Calculated properties

| compound | symmetry | system | method | remark | result |
|---|---|---|---|---|---|
| MgSnO3 | R3m | - | DFT-PBEsol | - | formation enthalpy -2.0 eV/atom |
| Al1 Ga1 Hf4 Pt2 | Pmmm, No. 47 | superlattice with a 2 + 2 repeat | DFT-PBEsol | - | N(E) within ~0.4 eV of EF 0.864 states/eV per atom |
| Nb1 O1 S1 | - | sheet | PBE+D3(BJ) | - | computed bandgap energy 0.0 eV |
| Ge1 Si1 W1 | I4mm, No. 107 | - | TPSS | doubtful: it includes the strain energy of another functional's geometry | formation enthalpy -0.2 eV/atom |